First-principles data

Compound, Space group, Case, Functional, Remark, Result
oxygen vacancy near the a-Al2O3/a-SiO2 interface, -, "1.2 Å deep in the a-Al2O3 layer measured from interface 1, bonded to 3 Al", TASK, one site in one model; a nearby site is lower; a lower state of another sort isn't counted; includes a wider rearrangement of the stack; a lower structure may be missing; the same calculation in HSE06 missed its lab check, (+2/0) charge transition level above the a-Al2O3 VBM 3.52 eV
Chevrel-phase Mo3Te4, -, geometry optimized at the r²SCAN level, DFT (PBEsol), -, Sharvin conductance per unit area through the (0001) plane 0.0614 ×10¹⁵ S/m²; Sharvin conductance per unit area through the (10-10) plane 0.0903 ×10¹⁵ S/m²; Sharvin conductance per unit area through the (11-20) plane 0.0890 ×10¹⁵ S/m²; Sharvin conductance per unit area through the (10-11) plane 0.0789 ×10¹⁵ S/m²
amorphous oxide with a metal composition of In:Ga:Zn = 2:1:1, -, "In atom (bonded to 5 O at 2.05 to 2.26 Å) (the lower in coupling of 2 such), non-defective cell, melt-quench realization 3", HSE06 on r²SCAN geometries, "such values missed their lab check, which had only other elements; a learned potential made the glass", ¹¹⁵In nuclear quadrupole coupling constant (C_Q) 181 MHz
single Cu adatom on the Ru(0001) surface whose outermost layer is one-quarter Ni, -, -, transition-state theory on r²SCAN+rVV10, not checked against measurements; the program warned about an electronic state; the added element's arrangement is assumed, hopping rate per path in the easiest direction at 25 °C 4.7e+09 s⁻¹; hopping rate per path in the easiest direction at 100 °C 1.6e+10 s⁻¹; hopping rate per path in the easiest direction at 250 °C 6.5e+10 s⁻¹
dissociation of BiI⁻ into Bi⁻ and I in the gas phase, -, -, ωB97M-V//ωB97X-D3(BJ), not checked against measurements; a ground state's spin is unsure, dissociation energy at 0 K 2.76 eV
bare TiN(100), -, "reaction MoOF4 → MoOF3* + F* at a full inhibitor layer of acetic acid (bound by AcOH → C2H3O2* + ½ H2; 5.6 per nm²), 1.78 nm² cell, gas at 10 Pa", transition-state theory on rev-vdW-DF2//r²SCAN+rVV10, "not checked against measurements; each molecule is taken to wait as the bound ion; from a constrained structure, not a true saddle; its electronic state is in doubt; other bonds change too; the adsorbed precursor is ionized, so this holds only at about one per cell; the inhibitors move aside, over an unknown barrier; the product can fall back, so it assumes a further step that takes 1 s; with estimated vibrations", "log10(net TOF / s⁻¹) at 250 °C, without competing reactions -7.9; log10(net TOF / s⁻¹) at 400 °C, without competing reactions -9.3; log10(net TOF / s⁻¹) at 550 °C, without competing reactions -10.2"
beta-Si3N4, -, "phosphorus–hydrogen complex (P_Si–H_i), charge state -1, total spin 1/2, approximate point group C1", DD-PBE0 on HSE06 geometries, this charge is never the stable one, total hydrogen spin population 0.00 electrons; total nitrogen spin population 0.31 electrons; total phosphorus spin population 0.60 electrons; total silicon spin population 0.09 electrons
gaseous GaH2(OSiMe3), -, name: dihydrido(trimethylsiloxo)gallium, CCSD(T)//ωB97X-D3(BJ), not checked against measurements, vertical ionization potential 10.11 eV; ionization energy (adiabatic) 9.03 eV; EA_ad 0.43 eV; VDE (anion) 1.45 eV
AlN, "P63mc, #186", "Zn_Al at the inversion domain boundary with the IDB* structure on the (10-10) plane, charge state -1", PBEsol on r²SCAN geometries, not checked against measurements, "E_seg at the site nearest the fault plane, negative for binding -0.049 eV"
methylated amorphous SiO2 with 2.8 × 10¹⁴ Si-CH3/cm² and 1.4 × 10¹⁴ OH/cm² (SiOCH model), -, "RuO4 adsorbed, 1.45 nm² supercell", r²SCAN+rVV10, "not checked against measurements; a lower, reacted state exists; one patch of a glass that a learned potential made; the slab may have a lower form", E_ads of the molecule (negative = bound) -0.60 eV
bare Rh(111) surface, -, "ordered monolayer of the thiol C18H38S (R-SH → RS* + ½ H2, R = octadecyl), coverage 5.36 molecules nm⁻², 1 per surface cell", optB88-vdW on rev-vdW-DF2 geometries, this kind of calculation missed its lab check; such changes were mostly too negative; noisy by about 0.05 eV, work function difference (coated minus uncoated) -1.98 eV
W, Pm-3n, "Co on W's site, the lowest of the inequivalent sites", PBEsol on r²SCAN geometries, -, local magnetic moment on Co 0.0 μ_B
BN, "F-43m, #216", "substitutional silicon impurity at the nitrogen site, defect charge -1, concentration 1e20 cm⁻³, carrier-phonon scattering not included", PBEsol (partly with r²SCAN force constants) + T-matrix and Boltzmann transport, the same calculation in r2SCAN missed its lab check on dopants that give free carriers; the defect's scattering is probably a little low, κph at 300 K for a 20 nm phonon-boundary scattering length 56.5 W/m-K; κph at 300 K for a 100 nm phonon-boundary scattering length 141 W/m-K; κph at 300 K for a 1000 nm phonon-boundary scattering length 292 W/m-K
ZnInGaO4, "R3m, #160", "interstitial lithium atom, ordered cell, defect charge +1", HSE06 hybrid DFT, -, on-site spring constant k_min of lithium in the most compliant direction 4.1 eV/Å²; middle eigenvalue of the on-site force-constant matrix of Li 5.1 eV/Å²; on-site force constant of Li along the stiffest direction 5.1 eV/Å²
amorphous oxide with a metal composition of In:Ga:Zn = 4:2:3, -, "O atom (bonded to 3 In and 1 Ga; 3.78 Å from the defect) at an O vacancy (charge 0; the missing O was bonded to 3 In and 1 Zn; nearest metals In at 1.7 Å, In at 2.1 Å, Zn at 2.4 Å, In at 2.7 Å and Zn at 3.1 Å)", r2SCAN meta-GGA, not checked against measurements; a learned potential made the glass; it may ionize in a larger cell; with the core hole its sign may differ, "initial-state chemical shift of the O 1s binding energy from its mean in the defect-free film -0.30 eV; initial-state contribution to the O 1s binding energy shift, referenced to the same atom with no defect present -0.15 eV"
"substrate-free SnO2 film (tetragonal rutile, P42/mnm) with (001) orientation and 8 layers of cations", -, clean surface, r²SCAN+rVV10, not checked against measurements; the k-mesh can miss a band edge, Eea relative to the bulk conduction-band edge (mean of both sides) 4.91 eV
MnP-type NiSi, Pnma, "P on Si's site next to a vacancy of Si, in the lowest form on its migration path", r2SCAN meta-GGA, a rival form or path lies close; not checked against measurements, "P_min, lowest principal value of the elastic dipole tensor Pij (P > 0 for expansion) -9.0 eV; intermediate eigenvalue of the elastic dipole tensor (positive for lattice expansion) -6.6 eV; elastic dipole tensor, max. principal value (> 0 for expansion) -2.4 eV"
m-Hf0.5Zr0.5O2 (space group P21/c) with substitutional Al at 12.5% and Ti at 6.25% of cation sites plus charge-compensating vacancies at 3.12% of O sites, -, "stress-free, Hf13Zr13Al4Ti2O62 SQS supercell, one configuration", DFT-LDA, not checked against measurements, "pseudocubic short-axis length 5.024 Å; pseudocubic lattice parameter bpc, with apc ≤ bpc ≤ cpc 5.065 Å; maximum pseudocubic lattice parameter 5.210 Å"
the gas-phase silylation Pt(CH2CHCH2)2 + Si2H6 → Pt(CH2CHCH2)(SiH3) + SiH3CH2CHCH2, -, -, PBE0-D3(BJ)//ωB97X-D3(BJ), not checked against measurements, enthalpy of reaction at 298 K 64.1 kJ mol⁻¹
HfF4(100), -, "reaction HfH2* + F* + SiH4(g) → HfH3* + SiH3F(g) at a top Hf atom (originally bonded to 6 F), 1.52 nm² surface cell", rev-vdW-DF2//r²SCAN+rVV10, not checked against measurements, ΔE_rxn for the ligand-uptake step 0.97 eV
Cl adsorbed on the Co/Si-terminated CoSi(100) surface with 15.4 preadsorbed Si atoms per nm², -, surface cell area 1.17 nm², rev-vdW-DF2, "the surface itself rearranges; the layer rearranges into a higher form than its reference, and a lower one may exist", net Bader charge of the adsorbate -0.74 e; work-function difference between the surface with and without the adsorbate 0.24 eV; highest harmonic vibrational frequency of the adsorbate 324 cm⁻¹
reactant complex for WCl5 + cyclo[NHSiH2NHSiH2] → W(NHSiH2NHSiH2Cl)Cl4 in the gas phase, -, doublet; second reactant: a molecular model of a silazane ring of two Si; surface modeled: silicon nitride, ωB97X-D3(BJ), a structure keeps a stray imaginary mode, molar entropy at 298 K and 1 bar referenced to the isolated reactants -176.0 J/(mol K)
"aqueous Sc(OH)2(H2O)-OSc(OH)2(H2O) + H2O2 reaction (Sc–O cleaved, etchant O–O bond preserved, Sc2O3 cluster model)", -, "pathway other than the lowest located, new ligand first coordinates at the metal center, 3 additional waters treated explicitly, 1 molar etchant", PBE0-D3(BJ)/SMD//B3LYP-D4, "this method missed its lab check; the metal has fewer neighbors than in many solids, so may react far more easily than its film; the metal may hold too few waters; ωB97M-V's barriers on metals are below measured ones; forms with a further bridge, which can be much lower, were left out", activation free energy at 25 °C (largest rise from the reactants or any earlier minimum) 52.7 kJ mol⁻¹
gaseous PHF, -, name: fluorohydridophosphorus, ωB97M-V//ωB97X-D3(BJ), -, phosphorus 3p content of the orbital vacated by vertical electron removal 89 %; fluorine 2p content of the orbital vacated by vertical electron removal 10 %; RMS radius of the orbital vacated by vertical ionization 1.4 Å